Computed values

1. β-PbLi: PBE mass per unit volume 7.80 g/cm³, E_hull (compound itself excluded from the hull) -45 meV/atom, cohesive energy per atom 2.55 eV/atom, DOS at EF 0.36 per eV per atom
2. thallium gold fluoride (TlAuF6) [P4_12_12]: r²SCAN+rVV10 mass per unit volume 7.64 g/cm³, E_hull (compound itself excluded from the hull) -12 meV/atom, cohesive energy per atom 3.06 eV/atom
3. CdBiTe2Br [C2/m]: r²SCAN+rVV10 cell volume per atom 32.1 A^3/atom
4. Li7VN4 [I-42m]: r²SCAN ΔEf -0.89 eV/atom
5. Mg2TcH7 [I4/mmm]: r²SCAN theoretical bandgap energy 0.00 eV
6. Ba7Ir6O19 [C2/m]: r²SCAN highest magnetic moment on any atom 0.28 Bohr magnetons, magnetisation μ0M 0.00 T, energy advantage of parallel spin alignment over the best alternative arrangement -7 meV per magnetic atom
7. CsSn [I-4]: r²SCAN theoretical bandgap energy 1.04 eV
8. sodium silver bromide (Na4AgBr5) [R-3m]: optB86b-vdW mass per unit volume 3.87 g/cm³, E_hull (compound itself excluded from the hull) 7 meV/atom
9. scandium iridium boride (ScIr3B2) [P6/mmm]: r²SCAN mass per unit volume 13.85 g/cm³, cohesive energy per atom 6.98 eV/atom, DOS at EF 0.15 per eV per atom
10. barium lutetium oxide (Ba2Lu2O5) [Cmcm]: HSE06 magnetic moment per atom 0.00 Bohr magnetons per atom
11. P14Se6 [P1]: r²SCAN+D4 cell volume per atom 25.2 A^3/atom
12. potassium silver sulfide (KAgS) [P6_3/mmc], element: K: r²SCAN, harmonic r2SCAN rms vibrational amplitude of K per Cartesian direction at 298 K 0.138 Å
13. Fe2ZnRb4GeS8 [P2]: r²SCAN mass per unit volume 3.18 g/cm³, cohesive energy per atom 3.56 eV/atom
14. copper oxide (Cu3O4) [Pm-3n]: PBE ΔEf -0.36 eV/atom
15. D019 InNi3: r²SCAN mass per unit volume 9.54 g/cm³, DOS at EF 0.91 per eV per atom
16. InNbF6 [R-3]: r²SCAN magnetic moment per atom 0.00 Bohr magnetons per atom